Q: What does a learned potential, quasi-harmonic to first order, on a structure that the potential relaxed and DFT didn't give for Zr2TaB6 (#191)?
A: The average linear thermal expansion coefficient at room temperature (machine-learning potential) is 5.1 ×10⁻⁶ K⁻¹, the mean αL (ML potential, 300–1000 K) is 6.8 ×10⁻⁶ K⁻¹, the Grüneisen γ (300 K, ML potential) is 1.49, the thermal pressure coefficient at room temperature from a machine-learning potential is 4.05 MPa/K, the axial thermal expansivity along a at room temperature using a machine-learned force field is 4.2 ×10⁻⁶ K⁻¹ and the coefficient of thermal expansion in the b direction at room temperature calculated with a machine learning interatomic potential is 4.2 ×10⁻⁶ K⁻¹.

Task: estimate the a learned potential, quasi-harmonic to first order, on a structure that the potential relaxed and DFT didn't result for oP10-CrB4.
Answer: average linear thermal expansion coefficient at room temperature (machine-learning potential) 5.2 ×10⁻⁶ K⁻¹, mean αL (ML potential, 300–1000 K) 7.7 ×10⁻⁶ K⁻¹, Grüneisen γ (300 K, ML potential) 1.28, thermal pressure coefficient at room temperature from a machine-learning potential 4.03 MPa/K, axial thermal expansivity along a at room temperature using a machine-learned force field 6.0 ×10⁻⁶ K⁻¹ and coefficient of thermal expansion in the b direction at room temperature calculated with a machine learning interatomic potential 3.8 ×10⁻⁶ K⁻¹